| Compound | Symmetry | Functional | Result |
|---|---|---|---|
| CsLaGeI6 | P312 | r2SCAN+rVV10 | ΔE_hull 74 meV/atom; cohesive energy per atom 3.21 eV per atom; D_calc 4.16 g/cm³; spin-orbit-corrected formation energy per atom -1.218 eV per atom |
| HfTi6Sn6 | P6/mmm | DFT-r2SCAN | mean Bader atomic volume of hafnium 18.2 Å^3; mean Bader atomic volume of titanium 12.6 Å^3; mean Bader atomic volume of tin 28.4 Å^3 |
| CaYAgS3 | C2/m | r2SCAN shifted to the HSE06 gap | principal refractive index at 589 nm (10° from a) 2.60; refractive index at 589 nm for light polarized along b 2.64; n (λ = 589 nm, E nearly ⊥ ab) 2.66 |
| Mn6FeCo | P4/mmm | DFT-r2SCAN | V/N 13 Å3/atom |